First-principles data

We ran RPBE + dilute-defect thermodynamics on AlZr (No. 63) (Al-rich by 0.2 at.%) (remark: the same calculation in r2SCAN missed its lab check on diffusion in compounds; a lower path may exist) and found that its effective diffusion activation energy parallel to a at 300 °C, divacancy mechanism, including formation and migration terms is 4.95 eV.